Calculated properties

Compound	System	Theory	Remark	¹⁷O NMR quadrupolar coupling parameter C_Q [MHz]	Asymmetry parameter of the nuclear quadrupole interaction
amorphous InGaZnO₄ cooled from the melt at 3 K/ps	O atom (bonded to 1 In, 1 Ga and 2 Zn at 1.87 to 2.32 Å), defect-free, quenched sample 1	r²SCAN	such values missed their lab check; a learned potential made the glass	-2.28	0.69